Calculated properties

r2SCAN+rVV10 gives Pd2NiBa6 (C2/m, No. 12) a Bader partial charge averaged over Ba sites of 0.78 e, a Bader partial charge averaged over Ni sites of -1.50 e and a Bader partial charge averaged over Pd sites of -1.60 e.
DFT-r2SCAN gives Cu12BaSi6 (R-3m, No. 166) a Bader partial charge averaged over Ba sites of 1.30 e, a Bader partial charge averaged over Cu sites of -0.08 e and a Bader partial charge averaged over Si sites of -0.06 e.